## Rb₂SeCl₄I₂ (space group I4/mmm)
r2SCAN results
V/N: 33.5 A^3/atom

## MgCdS₂ (magnesium cadmium sulfide) (space group P4̄m2)
BLYP results
V/N: 26.1 A^3/atom

## intermetallic Cu₅NiSn₂ (space group I4/mmm)
PBEsol results
V/N: 13.5 A^3/atom

## Sn₃S₂Se₂Te₂ (space group P3m1)
r2SCAN+rVV10 results
V/N: 27.2 A^3/atom

## CaPdAs₂O₆ (space group R3)
r2SCAN results
V/N: 15.3 A^3/atom

## TiPdCuIn (space group F-43m)
LAK results
V/N: 16.6 A^3/atom

## intermetallic SrNiZnAl₂ (space group I4mm)
PET-OMat-S (machine-learned potential) results
V/N: 19.5 A^3/atom

## intermetallic W₂Ru₃Cu₃ (space group Amm2)
r2SCAN+SOC results
V/N: 13.4 A^3/atom